Calculations on Hf2S2SeTe in Pm (-1.5% uniaxial strain along [010], other dimensions held) with PBE+D3(BJ) (remark: doubtful: the average over energy may be far from the value at the Fermi level itself, and can even change the other way) yield a N(E) within ~0.4 eV of EF of 0.338 states/eV per atom. Calculations on tantalum germanide (Ta5Ge3) in I4/mcm (+3.6% biaxial strain in the (001) plane) with PBE yield a N(E) within ~0.4 eV of EF of 0.409 states/eV per atom. With PBEsol, we obtain for Si8Ge7C in F-43m (+2% biaxial strain in the (001) plane) a N(E) within ~0.4 eV of EF of 0.110 states/eV per atom and a mean in-plane stress σ∥ (positive = tensile) of 2.820 GPa. Calculations on Ge5Si6C5 in Cm (at 4 GPa) with r²SCAN yield a N(E) within ~0.4 eV of EF of 0.110 states/eV per atom. With PBE, we obtain for cobalt tungsten phosphide (CoWP) in Pnma (+4.5% shear strain between [100] and [010]) (remark: doubtful: the average over energy may be far from the value at the Fermi level itself, and can even change the other way) a N(E) within ~0.4 eV of EF of 0.646 states/eV per atom. With RPBE, we obtain for intermetallic WTaAl10 in P312 (remark: doubtful) a N(E) within ~0.4 eV of EF of 0.280 states/eV per atom. Calculations on ZrPtS2Te2 in Cm with PBE yield a N(E) within ~0.4 eV of EF of 0.232 states/eV per atom. With PBE, we obtain for ditantalum carbide in Fd-3m a N(E) within ~0.4 eV of EF of 0.656 states/eV per atom. Calculations on PdS2 in Pbca (+1.6% biaxial strain in the (010) plane, other dimensions held) with PBE+D3(BJ) yield a N(E) within ~0.4 eV of EF of 0.191 states/eV per atom, an E_strain of 4.102 meV atom⁻¹ and a mean in-plane stress σ∥ (positive = tensile) of 2.303 GPa. Calculations on HfZr2TiSi4 in Pm with PBE yield a N(E) within ~0.4 eV of EF of 0.353 states/eV per atom. With PBEsol, we obtain for VS in Cmcm a N(E) within ~0.4 eV of EF of 0.728 states/eV per atom. Calculations on CsW3O9 in P6/mmm (+1% uniaxial strain along [0001]) with PBEsol yield a N(E) within ~0.4 eV of EF of 0.121 states/eV per atom, an E_strain of 2.211 meV atom⁻¹ and a stress along the uniaxial loading direction (positive for tension) of 5.346 GPa.